PET-OMat-S (machine-learned potential) predicts that LiTaOsGe [F-43m] has a K0 of 184 GPa.
MACE-MPA-0 (machine-learned potential) gives VGaO2 [R-3m] (remark: doubtful: it relaxed to a cell whose proportions differ from the given one's by over 8%) a K0 of 87 GPa.
DFT-PBEsol gives Ca3RhC4 [C2/m] a K0 of 73 GPa.
DFT-PBEsol predicts that Fe3PtMn2 [Cmmm] (remark: doubtful) has a K0 of 179 GPa.
DFT-PBEsol gives CuTiGe [I4/mmm] a K0 of 150 GPa.
DFT-PBEsol predicts that ZrRuNiIn [F-43m] has a K0 of 175 GPa.
DFT-PBEsol predicts that Cr3WCu4Al4 [I4mm] has a K0 of 174 GPa.
DFT-PBEsol predicts that AgAu5Zn2 [I4/mmm] has a K0 of 152 GPa.
DFT-PBEsol gives Zr3BN [R-3] a K0 of 172 GPa.
hybrid DFT (HSE06) gives Ba2FeSbO6 [Fm-3m] (remark: not the ground state) a K0 of 158 GPa.
PET-OMat-S (machine-learned potential) gives MgHfAsP [P2/m] a K0 of 83 GPa.
PET-MAD-S 1.6 (machine-learned potential) predicts that InZrAg [P6_3/mmc] has a K0 of 93 GPa.
rev-vdW-DF2 predicts that CsKCd2Cl4Br2 [I4/mmm] has a K0 of 32 GPa.
PET-OMAD-S (machine-learned potential) predicts that Sc6Os3RuAu2 [I4mm] has a K0 of 139 GPa.
Stillinger-Weber (force field) gives Hg6SSe4Te [P3m1] a K0 of 51 GPa.
DFT-PBEsol gives Hf2AlC MAX phase a K0 of 144 GPa.
DFT-PBEsol gives MgAg6Al [P4/mmm] a K0 of 107 GPa.
DFT-PBEsol gives TiTaW2 [Pmmm] a K0 of 235 GPa.
rVV10 predicts that CoCuCrS4 [P222] has a K0 of 32 GPa.
DFT-PBEsol gives YNbO4 [Cmc2_1] a K0 of 105 GPa.
PET-OMat-S (machine-learned potential) predicts that Pb5C3Ge2 [I-4m2] has a K0 of 56 GPa.
PET-OMAD-S (machine-learned potential) predicts that MgZnSi [P-62m] has a K0 of 72 GPa.
PET-OMAD-S (machine-learned potential) gives Pt2Ag3Au3 [Fmmm] a K0 of 163 GPa.
PET-OMAD-S (machine-learned potential) predicts that CdInPTe [R3m] has a K0 of 51 GPa.